Calculated properties

MoTe₂Zr₆ in P6̄2m, no. 189, wavelength: 633, thickness: 10 by PBEsol, from the optical spectrum => plasma energy of the free electrons 3.11 eV
YAl2Ge2 in P-3m1 by r2SCAN, from the optical spectrum => plasma energy of the free electrons 4.78 eV
IrSbSc in Pnma, no. 62 by r2SCAN, from the optical spectrum => plasma energy of the free electrons 3.55 eV
LiO₃Sc₂ in C2/m, no. 12 by r2SCAN, from the optical spectrum => plasma energy of the free electrons 4.12 eV
Pt₂ScSi in Cmcm, no. 63 by r2SCAN+rVV10, from the optical spectrum => plasma energy of the free electrons 3.77 eV
CaIn₄Ni in Cmcm, no. 63 by r2SCAN, from the optical spectrum => plasma energy of the free electrons 5.11 eV
MgPt2ZnSn2 in I-42d by r2SCAN+rVV10, from the optical spectrum => plasma energy of the free electrons 7.04 eV
In2Sn2Te5 in P-3m1 by r2SCAN, from the optical spectrum => plasma energy of the free electrons 1.53 eV
LiSbSn in F4̄3m, no. 216 by r2SCAN, from the optical spectrum => plasma energy of the free electrons 2.21 eV
BaIn₂Pb₂ in I4/mmm, no. 139, wavelength: 300, thickness: 10 by PBEsol, from the optical spectrum => plasma energy of the free electrons 4.30 eV
MgZn2-type Re₂Zr by r2SCAN, from the optical spectrum => plasma energy of the free electrons 4.15 eV
CInTh₃ in Pm3̄m, no. 221, wavelength: 450, thickness: 10 by PBEsol, from the optical spectrum => plasma energy of the free electrons 4.32 eV
BaCdC4 in Fmmm, wavelength: 450, thickness: 10 by PBEsol, from the optical spectrum => plasma energy of the free electrons 3.34 eV
SrNiSn2 in Cmcm by r2SCAN, from the optical spectrum => plasma energy of the free electrons 4.38 eV
BiCa₃F₄ in P4/mmm, no. 123 by r2SCAN+rVV10, from the optical spectrum => plasma energy of the free electrons 4.18 eV
Pb₂SbTe in P4/nmm, no. 129 by r2SCAN, from the optical spectrum => plasma energy of the free electrons 4.49 eV
Br₂FPd in Immm, no. 71 by r2SCAN+rVV10, from the optical spectrum => plasma energy of the free electrons 3.32 eV
S₂SeTh₂ in C2/m, no. 12 by r2SCAN, from the optical spectrum => plasma energy of the free electrons 2.68 eV
Pd4PtHgSe in P4/mmm by r2SCAN, from the optical spectrum => plasma energy of the free electrons 3.33 eV
As₂CaCu₂ in I4/mmm, no. 139 by r2SCAN, from the optical spectrum => plasma energy of the free electrons 4.00 eV
ScHfN2 in R-3m, wavelength: 633, thickness: 10 by PBEsol, from the optical spectrum => plasma energy of the free electrons 6.80 eV
Au₂CaPd₄Y in I4/mmm, no. 139, wavelength: 633, thickness: 10 by PBEsol, from the optical spectrum => plasma energy of the free electrons 4.31 eV
Heusler AlPd₂Ti by r2SCAN, from the optical spectrum => plasma energy of the free electrons 4.18 eV
Mg₂PtSi in P6₃/mmc, no. 194 by r2SCAN, from the optical spectrum => plasma energy of the free electrons 4.62 eV
BaMgO₆Ta₂ in Fm3̄m, no. 225, wavelength: 633, thickness: 200 by PBEsol, from the optical spectrum => plasma energy of the free electrons 5.07 eV
Zr2Se3 in Immm by r2SCAN+D4, from the optical spectrum => plasma energy of the free electrons 4.46 eV
CsCl-type CaCd by r2SCAN, from the optical spectrum => plasma energy of the free electrons 6.47 eV
rutile tantalum dioxide by r2SCAN+rVV10, from the optical spectrum => plasma energy of the free electrons 5.00 eV
Na6Li2Hg in I4/mmm by r2SCAN, from the optical spectrum => plasma energy of the free electrons 5.11 eV
Sr2Pd2In in C2/c by r2SCAN, from the optical spectrum => plasma energy of the free electrons 2.63 eV
Li₂MgPt in F4̄3m, no. 216 by r2SCAN, from the optical spectrum => plasma energy of the free electrons 6.08 eV
BaIn₂Pt in Cmcm, no. 63 by r2SCAN, from the optical spectrum => plasma energy of the free electrons 3.78 eV